Calculated properties

Crystal & Space group & System & Theory & Remark & Result \\
\hline
amorphous SiO$_{2}$ with 4.1×10¹⁴ OH/cm² & - & (ethylcyclopentadienyl)(pyrrolyl)ruthenium adsorbed on a full inhibitor layer of bis(dimethylamino)dimethylsilane (bound by SiMe2(NMe2)2 + H* → SiC4H12N* + C2H7N; 2.1 per nm²), less one molecule per cell,, 10 Pa gas pressure, 1.45 nm² cell & transition-state theory on optB88-vdW//r2SCAN+rVV10 & not checked against measurements; one patch of a glass that a learned potential made; the reference layer relaxed to a lower form; the slab has a lower form; with estimated vibrations & log10 θ$_{eq}$ of the intact molecule at 250 °C, neglecting reactions -1.7 \\
InGaZnO$_{4}$ with an amorphous structure & - & O atom (bonded to 1 Ga and 2 Zn; 3.87 Å from the defect) at interstitial H (charge +1; as a hydroxyl; nearest metals Zn at 2.4 Å, Zn at 2.5 Å, Zn at 2.5 Å, In at 2.7 Å and Ga at 2.9 Å) & LAK on r2SCAN geometries & such values missed their lab check; a learned potential made the glass & ¹⁷O quadrupole coupling constant (C_Q) 5.00 MHz \\
Mo (molybdenum) & Im-3m & coherent twin interface on the (112) plane & r2SCAN & rough & excess volume per unit fault area, ΔV/A 0.07 Å \\
monoclinic hafnia & - & Sr$_{Hf}$-S$_{O}$ pair, charge state +4, 3-fold coordinated O site, C1 symmetry & PBEsol at r2SCAN's lattice & - & average distance between the defect S atom and 3 neighboring O atoms 1.566 Å \\
Ru (0001), bare & - & reaction CoCp(CO)2 → Co(C5H5)(CO)* + CO* (CoCp(CO)2 = dicarbonyl(cyclopentadienyl)cobalt) at a full inhibitor layer of bis(dimethylamino)dimethylsilane (bound by SiMe2(NMe2)2 → SiC6H17N2* + ½ H2; 1.9 per nm²), less one molecule per cell,, supercell area of 1.57 nm² & optB88-vdW//r2SCAN+rVV10 & not checked against measurements & reaction energy with the products still adsorbed, referenced to the separated reactants -3.40 eV \\